{"formula": "tetragonal Hf₅CoIn₃", "sg": "I4mm", "xc": "r2SCAN meta-GGA", "maximum local magnetic moment [Bohr magnetons]": 1.38, "FM stabilisation energy against the most favourable competing order [meV per magnetic atom]": 0.0}
{"formula": "NiZnSb", "sg": "F-43m", "xc": "DFT (PBE)", "volume per atom [Å^3/atom]": 17.6}
{"formula": "cubic K₂PdH₆", "sg": "Fm-3m", "case": "start: HSE06", "xc": "G0W0 from HSE06", "lowest direct QP gap from one-shot GW starting from HSE06 [eV]": 6.43, "minimum direct gap minus fundamental gap (G0W0 on HSE06) [eV]": 0.16}
{"formula": "Ni4N", "sg": "Pm-3m", "xc": "DFT (PBEsol)", "density [g/cm³]": 8.34, "D(E_F) [per eV per atom]": 1.51}
{"formula": "cubic Zr₂Pt", "sg": "Fd-3m", "xc": "r2SCAN meta-GGA", "net magnetic moment μ [μB per atom]": 0.00}
{"formula": "MnFe3O5", "sg": "Cmcm", "xc": "r²SCAN+U", "net magnetic moment μ [μB per atom]": 0.11}
{"formula": "hexagonal Lu₆MoSb₂", "sg": "P-62m", "xc": "r2SCAN meta-GGA", "E_form [eV atom⁻¹]": -0.60}
{"formula": "rhombohedral Mg₃N₂", "sg": "R-3c", "observed": "Mg3N2 (Ia-3): formation enthalpy -110.24 kcal/mol (298.15 K)", "xc": "DFT (PBE)", "E_form [eV atom⁻¹]": -0.69}